First-principles data

Compound & Space group & Case & Functional & Remark & Result \\
\hline
BaMgBiF & #129 & substitutional Ag impurity at the Mg site, 1/8 substitution & PBEsol & doubtful & net spin moment of the cell 0.997 μB \\
γ2-Mn$_5$Al$_8$ & - & substitutional Na impurity at the Mn site (next to 3 Al and 9 Mn), 1/10 substitution & r2SCAN & doubtful & net spin moment of the cell 26.3 μB \\
NiIn$_2$GeO$_6$ & #146 & substitutional Fe impurity at the Ge site, 1/4 substitution & r2SCAN & - & net spin moment of the cell 12 μB; largest spin moment on one atom 3.741 μB \\
In$_7$P$_6$As & #160 & substitutional Pb impurity at the In site (site 2 of 7), 1/21 substitution & r²SCAN+rVV10 & doubtful & net spin moment of the cell 0.111 μB; largest spin moment on one atom 0.018 μB \\
Cd$_2$SnBr$_6$ & #12 & neutral vacant Br site (next to 1 Cd and 2 Sn), 36-atom host supercell & LDA & - & net spin moment of the cell 1 μB; largest spin moment on one atom 0.293 μB \\
SrBi2O6 & P-31m & Mg substituting for Bi, 1 in 6 & PBEsol & - & net spin moment of the cell 3 μB; largest spin moment on one atom 0.442 μB \\
In$_3$GaAl$_3$P$_7$ & #8 & neutral vacant P site (site 3 of 7), 42-atom host supercell & r²SCAN+rVV10 & doubtful & net spin moment of the cell 1 μB \\
Ge$_2$Si & #157 & neutral vacant Ge site (next to 4 Ge), 36-atom host supercell & LAK & doubtful: the moment doesn't fit the electron count, so bands are partly filled on this k-mesh & net spin moment of the cell 0.500 μB; largest spin moment on one atom 0.131 μB \\
FrLiMgTe$_2$ & #119 & neutral vacant Li site, 25-atom host supercell & LDA & doubtful & net spin moment of the cell 0.009 μB; largest spin moment on one atom 0.001 μB \\
rhombohedral LaAlO$_3$ & #167 & substitutional Ti impurity at the La site, 1/8 substitution & PBEsol & - & net spin moment of the cell 1 μB; largest spin moment on one atom 0.777 μB \\
Pb2VO2F5 & P-1 & Ag substituting for Pb (site 1 of 2), 1 in 8 & PBEsol & - & net spin moment of the cell 1 μB; largest spin moment on one atom 0.433 μB \\
fergusonite LaNbO$_4$ & - & substitutional Zn impurity at the Nb site, 1/4 substitution & PBEsol & - & net spin moment of the cell 3 μB; largest spin moment on one atom 0.620 μB \\
Na$_6$WP$_4$ & #186 & substitutional S impurity at the P site (7-fold site), 1/16 substitution & PBEsol & - & net spin moment of the cell 0.957 μB; largest spin moment on one atom 0.307 μB \\
CsKIn$_2$I$_4$ & #10 & neutral vacant Cs site, 32-atom host supercell & r2SCAN & - & net spin moment of the cell 1 μB; largest spin moment on one atom 0.357 μB \\
MgCd$_5$S$_6$ & #146 & substitutional Sb impurity at the S site (site 4 of 4), 16.7% Sb substitution & r²SCAN+rVV10 & - & net spin moment of the cell 0.999 μB; largest spin moment on one atom 0.323 μB \\
K4Ag2SbBi & Amm2 & neutral K vacancy (site 2 of 2), 32-atom cell & r²SCAN+rVV10 & doubtful & net spin moment of the cell 0.499 μB; largest spin moment on one atom 0.078 μB \\
cristobalite-type PNO & #24 & neutral vacant N site, 48-atom host supercell & GAM & - & net spin moment of the cell 1 μB; largest spin moment on one atom 0.225 μB \\
clinopyroxene MnGeO$_3$ & - & substitutional Ga impurity at the Ge site, 1/8 substitution & PBEsol & not the ground state & net spin moment of the cell 39 μB; largest spin moment on one atom 4.174 μB \\
LiScRhSb & #216 & neutral Rh on the Li site, 64-atom host supercell & r²SCAN+D3(BJ) & - & net spin moment of the cell 2 μB; largest spin moment on one atom 0.817 μB \\
TaP & #109 & substitutional Mn impurity at the Ta site, 5.56% Mn substitution & mBEEF & doubtful: the moment doesn't fit the electron count, so bands are partly filled on this k-mesh & net spin moment of the cell 2.765 μB; largest spin moment on one atom 3.466 μB \\
MgAl2O4 spinel & Fd-3m & Ni substituting for Mg, 1 in 8 & r2SCAN & - & net spin moment of the cell 2 μB; largest spin moment on one atom 1.615 μB \\
wurtzstannite ZnCu$_{2}$GeS$_{4}$ & - & substitutional Co impurity at the Cu site, dopant: Co, 25% & SCAN & - & net spin moment of the cell 2 μB; largest spin moment on one atom 1.832 μB \\
MgZn$_3$S$_4$ & #25 & substitutional In impurity at the Mg site, 1/4 substitution & r2SCAN & - & net spin moment of the cell 0.924 μB; largest spin moment on one atom 0.248 μB \\
In$_2$Ge$_2$O$_7$ & #227 & substitutional Na impurity at the Ge site, 1/8 substitution & PBEsol & - & net spin moment of the cell 3 μB; largest spin moment on one atom 0.253 μB \\
lenaite (AgFeS$_2$) & - & neutral S on the Ag site, 40-atom host supercell & r2SCAN & - & net spin moment of the cell 1 μB; largest spin moment on one atom 3.468 μB \\
Rb2PdN2O4Cl2 & Cmce & neutral Cu interstitial, 44-atom cell & r2SCAN & doubtful & net spin moment of the cell 1 μB; largest spin moment on one atom 0.270 μB \\
Mg3Zn4O7 & C2/m & neutral Zn vacancy (site 2 of 2), 28-atom cell & LDA & doubtful: the moment doesn't fit the electron count, so bands are partly filled on this k-mesh & net spin moment of the cell 1.887 μB; largest spin moment on one atom 0.268 μB \\
WMoSSe$_3$ & #160 & neutral vacant W site, 24-atom host supercell & rVV10 & doubtful: the moment doesn't fit the electron count, so bands are partly filled on this k-mesh & net spin moment of the cell 0.750 μB; largest spin moment on one atom 0.099 μB \\
chalcopyrite MgGeAs$_2$ & - & substitutional Co impurity at the Mg site, 1/8 substitution & PBEsol & - & net spin moment of the cell 2.926 μB; largest spin moment on one atom 1.776 μB \\
scheelite-type BaWO$_4$ & - & substitutional Ag impurity at the W site, 1/4 substitution & PBEsol+SOC & - & net spin moment of the cell 2.991 μB; largest spin moment on one atom 0.555 μB; largest orbital moment on one atom, in size 0.011 μB \\
Y$_2$ScInN$_4$ & #12 & neutral vacant Y site (site 2 of 2), 32-atom host supercell & HLE17 & - & net spin moment of the cell 3.003 μB; largest spin moment on one atom 0.455 μB \\
AgCo$_2$GaF$_8$ & #65 & neutral Ga on the Co site, 24-atom host supercell & mTASK & not the ground state & net spin moment of the cell 8.014 μB; largest spin moment on one atom 2.778 μB \\